compound & case & theory & remark & result \\
\hline
interstitial O in amorphous InGaZnO4 of low density (5.24 g/cm³) & Fermi level at the conduction band minimum, against ½O2 & DD-PBE0 & a learned potential made the glass; not checked against measurements, and a related check on crystals missed & standard deviation over sites of the formation energy (charge 0) 0.21 eV; standard deviation over sites of the formation energy (charge -2) 0.44 eV \\
bare Ru(0001) & reaction [C4H9N]H* + Hf(NMe2)4 → [C4H9N]Hf(NMe2)3* + HNMe2 (Hf(NMe2)4 = tetrakis(dimethylamido)hafnium) at a full inhibitor layer of butylamine (bound by BuNH2 → C4H10N* + ½ H2; 2.5 per nm²), 1.57 nm² cell & optB88-vdW//r2SCAN+rVV10 & not checked against measurements; an unconfirmed saddle & transition-state energy (relative to the separated reactants) -0.08 eV; activation barrier (from the adsorbed state) 1.14 eV \\
theta-Al2O3 & O-site N (N_O), charge +2, spin 1/2, on the O site with 3 Al at a mean 1.83 Å, about C1 symmetry, nucleus: Al with 4 O at 1.72 to 1.85 Å, 2.7 Å from the atom with the most spin & DD-PBE0 on HSE06 geometries & the isotropic part lacks core polarization & isotropic ²⁷Al hyperfine coupling a -4.22 MHz; axial ²⁷Al hyperfine coupling b (A∥ = a + 2b) 0.97 MHz \\
bare (0001) face of cobalt & reaction Ru(dmbd)(CO)3 → Ru(dmbd)(CO)2* + CO* (Ru(dmbd)(CO)3 = tricarbonyl(2,3-dimethylbutadiene)ruthenium), 0.84 nm² cell, gas at 10 Pa & transition-state theory on rev-vdW-DF2//r2SCAN+rVV10 & this method missed its lab check on sticking probabilities & log10 of the rate constant of the reaction from the adsorbed state in s⁻¹ (250 °C) 12.4 \\
amorphous HfO2 on amorphous SiO2 (model 2) & O atom (bonded to 4 Hf at 2.02 to 2.50 Å; 4.2 Å into the amorphous HfO2 from the interface) in a stack & HSE06 ΔSCF & atoms' shifts narrowly missed their lab check; one small model of the interface & core-level O 1s binding-energy shift (relative to the mean line inside the amorphous HfO2) 0.39 eV \\
wurtzite ZnO & vacancy–H defect pair (v_Zn–H_i), charge 0, spin 1/2, about C1 symmetry, nucleus: H with 1 O at 0.98 Å, part of the defect, 2.83 Å from the atom with the most spin & hybrid DFT (HSE06) & - & isotropic ¹H hyperfine coupling a 0.09 MHz; axial ¹H hyperfine coupling b (A∥ = a + 2b) 3.22 MHz; net spin on the atom (in its Voronoi cell) 0.000 electrons \\
AlCl3 adsorbed on α-quartz SiO2(10-10) with 7.6 vicinal silanols per nm² & coverage 0.76 per nm², intact & r2SCAN+rVV10 & this method missed its lab check; counts from the monomer, though the vapour can be largely dimers & adsorption energy (negative if bound) -1.79 eV \\
gas-phase reaction CH3C(CH3)NCCH → CH3C(CH2)NCCH + H & - & CCSD(T)//PBE0-D3(BJ) & - & reaction enthalpy at 298 K 364.6 kJ/mol \\
a 2-atom Au cluster on Cu(111) & lowest heaped or upright form & r2SCAN+rVV10 & - & shortest Au-Au distance within the cluster 2.52 Å; shortest distance to a surface Cu atom 2.50 Å; net Bader charge on the cluster -0.41 e; net Hirshfeld spin moment on the cluster 0.0 μB; adhesion energy against the free cluster frozen in this shape (positive if bound) 2.85 eV \\
amorphous phase of In-Ga-Zn-O with 3:1:2 cation stoichiometry & In atom (bonded to 6 O; 3.63 Å from the defect) at an O vacancy (charge 0; the missing O was bonded to 3 In; nearest metals In at 1.3 Å, In at 1.9 Å, In at 2.6 Å, In at 3.6 Å and Zn at 3.8 Å) & LAK on r2SCAN geometries & such values missed their lab check, which had only other elements; a learned potential made the glass & quadrupole coupling C_Q of ¹¹⁵In -215 MHz \\
beta-Si3N4 & N-site P (P_N), on the N site with 3 Si neighbours at a mean 1.74 Å, net spin 1 μB at charge +1 and 0 μB at charge 0, in a metastable form at charge +1 & hybrid DFT (HSE06) & one charge is never the lowest (negative U); such energies were too low in their lab check & vertical emission energy if radiative (electron capture at charge +1) 3.82 eV; vertical photoionization energy (hole release from charge +1) 1.95 eV \\
Cl(ads) on bare Ta(110), atomic adsorption & coverage 0.81 per nm² & r2SCAN+rVV10 & - & deformation energy of the surface 0.11 eV; interaction energy of the deformed adsorbate and surface -5.18 eV; nonlocal dispersion term of the adsorption energy -0.18 eV; zero-point energy change on adsorption 0.03 eV; highest harmonic wavenumber of the adsorbate 259 cm-1 \\